{"formula": "gas-phase dissociation AsCl2(hmds)⁻ → AsCl2 + hmds⁻", "case": "hmds: bis(trimethylsilyl)amido", "xc": "ωB97M-V//ωB97X-D3(BJ)", "remark": "not checked against measurements", "D(0 K) [eV]": 2.26}
{"formula": "In-substituted diamond (Fd-3m, In/(In+C) = 1.56%, In content 2.8×10²¹ cm⁻³)", "case": "neutral dopant in a -43m configuration, repeated periodically, cell clamped at the dopant-free r2SCAN lattice", "xc": "r2SCAN meta-GGA", "remark": "not checked against measurements", "mean nearest-neighbour distance of indium [Å]": 1.894, "shift of In away from its nominal lattice site [Å]": 0.00, "magnetic moment per dopant atom [μ_B]": 0.98, "mean radius R1 of the replaced atom's first coordination shell in the dopant-free host [Å]": 1.541}
{"formula": "4H-SiC", "sg": "P63mc", "case": "Al on Si's site next to C on Si's site, in its lowest form at each charge", "xc": "DD-r2SCAN", "remark": "not checked against measurements", "V_rel (q = 0) [Å^3]": -6.0, "slope of the defect formation energy versus biaxial strain in the (001) plane (tensile positive) for charge state 0 [meV/%]": 170, "rate of change of the formation energy with uniaxial-stress tensile strain along [100], q = 0, lowest value over orientations [meV/%]": 50, "maximum ∂E_form/∂ε over orientations, uniaxial tension along [100] with lateral relaxation, charge state 0 [meV/%]": 99}
{"formula": "chlorine in-diffusion at Cu(111)", "case": "2.0 Cl·nm⁻², most stable surface site → most stable 2.15–4.3 Å subsurface site", "xc": "RPBE + harmonic transition-state theory on rescaled rev-vdW-DF2 geometries and vibrations", "remark": "not checked against measurements; a whole plane shifted sideways, so it may depend on the slab's size; the saddle leads to a state with a displaced host atom", "decimal logarithm of the rate constant k in reciprocal seconds at 200 °C": -37.8, "decimal logarithm of the rate constant k in reciprocal seconds at 300 °C": -29.1, "decimal logarithm of the rate constant k in reciprocal seconds at 400 °C": -23.0}
{"formula": "H-Ge(100) surface (2×1, 1 H on each dimer atom)", "case": "etch step (*Ge)2(*GeH)Ge• + NF3(g) → (*Ge)2(*GeH)GeF + NF2(g) (the dangling bond taking F from NF3), A_cell = 1.28 nm²", "xc": "HSE06-D3(BJ)//r2SCAN+rVV10 with a ωB97M-V cluster correction", "remark": "r2SCAN+rVV10 missed its lab check on barriers; semilocal DFT tends to lower or remove radicals' barriers", "reaction barrier measured from the adsorbed initial state [eV]": 0.44, "E(TS) − E(separated reactants) [eV]": 0.31, "Ea,rev (from adsorbed products) [eV]": 2.74, "overall energy barrier (largest increase from any state to a subsequent one, including desorption) [eV]": 0.44}
{"formula": "Al3Sc", "sg": "Pm-3m", "case": "L12 structure, in compression along [110], other stresses relaxed", "xc": "r2SCAN meta-GGA", "remark": "past the first instability in r2SCAN", "lateral strain in the [001] direction at 18% axial compression [%]": 3.3, "lateral strain in the [001] direction at 20% axial compression [%]": 4.0, "lateral strain in the [001] direction at 22% axial compression [%]": 4.9, "lateral strain in the [001] direction at 24% axial compression [%]": 5.5, "lateral strain in the [001] direction at 26% axial compression [%]": 5.9, "lateral strain in the [001] direction at 28% axial compression [%]": 6.8}
{"formula": "amorphous In-Ga-Zn-O (In:Ga:Zn = 2:1:2)", "case": "Zn atom (bonded to 4 O at 1.87 to 2.17 Å), quenched structure 6, no defects", "xc": "r2SCAN meta-GGA", "remark": "such values missed their lab check; a learned potential made the glass", "⁶⁷Zn quadrupolar coupling constant C_Q [MHz]": 33.3, "EFG asymmetry parameter η": 0.46}
{"formula": "an O vacancy near the interface of amorphous Y2O3 on amorphous SiO2", "case": "3.7 Å into the amorphous Y2O3 from interface 1, at a site bonded to 3 Y, Fermi level at the VBM of amorphous Y2O3, against O2 molecules", "xc": "HSE06 hybrid DFT", "remark": "one site in one model; not checked against measurements", "formation energy (q = +1) [eV]": 2.13, "formation energy (q = 0) [eV]": 6.08}
{"formula": "INT3 of HF2⁻ attack on the Sc-O bond of the Sc(OH)F(H2O)-OSc(OH)2(H2O) cluster model of Sc2O3 in aqueous solution", "case": "3 further explicit waters, etchant at 1 mol/L, a path on which the metal first binds the new group; at this point: with the bond whole and a new group other than water on the metal", "xc": "ωB97M-V/SMD//B3LYP-D4", "Wiberg bond index of the Sc–O bond to the leaving group": 0.22, "partial charge on the central Sc from IAO population analysis [e]": 1.44, "IAO charge on the leaving O [e]": -0.70}
{"formula": "corundum (alumina)", "case": "La on the Al site paired with Ga on the Al site, charge state -1, total spin 1/2, approximate point group C1", "xc": "HSE06 hybrid DFT", "remark": "this charge is never the stable one", "total spin-up minus spin-down population of the Al atoms [electrons]": 0.03, "total spin-up minus spin-down population of the Ga atoms [electrons]": 0.45, "total spin-up minus spin-down population of the La atoms [electrons]": 0.00, "total spin-up minus spin-down population of the O atoms [electrons]": 0.53}
{"formula": "amorphous In-Zn-O with In:Zn = 1:1", "case": "In atom (bonded to 4 O; 3.77 Å from the defect) at an O vacancy holding one H (charge -1; as H on metal; the missing O was bonded to 3 In; nearest metals In at 2.1 Å, In at 2.2 Å, In at 2.3 Å, Zn at 3.1 Å and Zn at 3.2 Å)", "xc": "HSE06 on r2SCAN geometries", "remark": "such values missed their lab check, which had only other elements; a learned potential made the glass; it may ionize in a larger cell; metals trap two of the electrons, and in HSE06 such forms are almost never as stable as charge +1", "C_Q(¹¹⁵In) [MHz]": -338}
{"formula": "diamond(100)-(2×1), with one H on each dimer atom, after replacing 4.0 H per nm² by Cl", "case": "1.01 nm² slab cell", "xc": "r2SCAN+rVV10", "broken back-bond count per simulation cell": 0}
{"formula": "rutile (titanium dioxide)", "case": "Ni on the Ti site, total spin moment of 0 μB in the 0 charge state and 1 μB in the -1 charge state", "xc": "HSE06 hybrid DFT", "remark": "the same atoms are lower as another defect; the spin is unsure; a lower electronic state was found; depends on the cell's size; such values missed their lab check", "PL band width W(0 K) for electron capture by the 0 state [eV]": 0.51}
{"formula": "amorphous In-Zn-O with In:Zn = 5:1", "case": "12 O atoms (those within 4 Å of the defect) at an O vacancy holding one H (charge +1; as H on metal; the missing O was bonded to 3 In and 1 Zn; nearest metals In at 1.8 Å, In at 2.0 Å, Zn at 2.2 Å, In at 2.4 Å and In at 3.4 Å)", "xc": "r2SCAN meta-GGA", "remark": "not checked against measurements; a learned potential made the glass; includes a lasting rearrangement of the glass; without the cell's charged background, about 0.2 eV higher per unit of positive charge", "mean initial-state ΔEB(O 1s) relative to the same atoms with no defect [eV]": 0.10}
{"formula": "gaseous AsMe2(NiPr2)", "case": "name: (diisopropylamino)dimethylarsine", "xc": "binary-encounter-Bethe (BEB) theory on Hartree-Fock orbitals with an ωB97M-V threshold", "remark": "not checked against measurements", "k_ion (Maxwellian electrons, kBT = 2 eV) [m³/s]": 9.8e-16, "k_ion (Maxwellian electrons, kBT = 3 eV) [m³/s]": 6.4e-15, "k_ion (Maxwellian electrons, kBT = 5 eV) [m³/s]": 3.8e-14, "k_ion (Maxwellian electrons, kBT = 10 eV) [m³/s]": 1.9e-13}
{"formula": "tetragonal strontium titanate", "sg": "I4/mcm", "case": "Tc on the Ti site, total spin moment of 2 μB in the +1 charge state and 3 μB in the 0 charge state", "xc": "r2SCAN meta-GGA", "remark": "depends on the cell's size; may include a distortion of the host itself; such energies were too low in their lab check", "vertical transition energy for radiative electron capture, initial charge state +1 [eV]": 0.35, "vertical photoionisation energy for electron release from charge state 0 [eV]": 1.92, "vertical transition energy for radiative hole capture, initial charge state 0 [eV]": 0.38, "vertical optical transition energy for hole ionization at q = +1 [eV]": 1.95}
{"formula": "tungsten carbide", "sg": "P-6m2", "case": "Ta diffusion via vacancies, W-site species + V_W pair, chemical-potential range cut off by elemental precipitation or spontaneous vacancies, stability against other compounds not imposed", "xc": "RPBE on r2SCAN geometries", "remark": "the same calculation in r2SCAN missed its lab check; diffusion in real samples may be far faster", "activation energy for diffusion including vacancy formation in the tungsten-rich limit [eV]": 9.64, "activation energy for diffusion including vacancy formation in the carbon-rich limit [eV]": 9.23}
{"formula": "Al7BN8", "sg": "Cm", "case": "Cd on the Al site, ordered alloy, Wyckoff position 4b, coordinated by 4 N at an average distance of 1.90 Å", "xc": "r2SCAN meta-GGA", "remark": "this charge state isn't settled", "on-site magnetic moment of Cd in the +2 charge state, integrated over the PAW sphere [μ_B]": 0.04, "on-site magnetic moment of Cd in the 0 charge state, integrated over the PAW sphere [μ_B]": 0.07}
{"formula": "Zr-site Pd in amorphous Cu50Zr50", "case": "arithmetic mean over sites", "xc": "r2SCAN meta-GGA", "remark": "a learned potential made the glass", "local magnetic moment of Pd [μ_B]": 0, "nearest-neighbour distance from Pd [Å]": 2.67}
{"formula": "hydrogen loss from adsorbed SiH3 (SiH3* → SiH2* + H*) on the Si/Ti-terminated C54-TiSi2(131) slab with bulk axes a < b < c", "xc": "rev-vdW-DF2", "remark": "not checked against measurements", "energy of reaction with all species adsorbed separately [eV]": -0.07}
{"formula": "monoclinic (P21/c) Hf0.5Zr0.5O2 with Sc on 12.5% of the cation sites and W on 6.25% of the cation sites", "case": "stress-free, one quasi-random Hf13Zr13Sc4W2O64 cell", "xc": "HSE06 on r2SCAN+rVV10 geometries", "remark": "not checked against measurements", "calculated Eg (counting any defect levels) [eV]": 3.79}
{"formula": "fluorine-terminated (101) surface of α-cristobalite SiO2 with 4.9 F atoms/nm²", "case": "intact adsorbed Hf(NEtMe)4, coverage = 0.61/nm2", "xc": "r2SCAN on r2SCAN+rVV10 geometries", "adsorption-induced vacuum level shift ΔE_vac (relative to the surface without adsorbate) [eV]": -1.00}
{"formula": "amorphous In-Zn-O with In:Zn = 2:1", "case": "In atom (bonded to 5 O; 3.01 Å from the defect) at interstitial H (charge -1; as a hydroxyl; nearest metals Zn at 2.5 Å, Zn at 2.7 Å, In at 2.7 Å, In at 3.0 Å and In at 3.0 Å)", "xc": "HSE06 on r2SCAN geometries", "remark": "such values missed their lab check, which had only other elements; a learned potential made the glass; the structure isn't a minimum in HSE06; it may ionize in a larger cell; metals trap two of the electrons, and in HSE06 such forms are almost never as stable as charge +1; includes a lasting rearrangement of the glass; the sign means little, as η is near 1", "C_Q(¹¹⁵In) [MHz]": 176}
{"formula": "amorphous In-Zn-O with In:Zn = 1:3", "case": "O atom (bonded to 2 In and 2 Zn; 2.59 Å from the defect) at an O vacancy holding one H (charge -1; as H on metal; the missing O was bonded to 1 In and 3 Zn; nearest metals In at 1.5 Å, Zn at 1.8 Å, Zn at 1.9 Å, Zn at 2.2 Å and In at 3.3 Å)", "xc": "r2SCAN meta-GGA", "remark": "such values missed their lab check; a learned potential made the glass; it may ionize in a larger cell; metals trap two of the electrons, and in HSE06 such forms are almost never as stable as charge +1; the sign means little, as η is near 1", "C_Q(¹⁷O) [MHz]": -1.87, "EFG asymmetry parameter η": 0.92}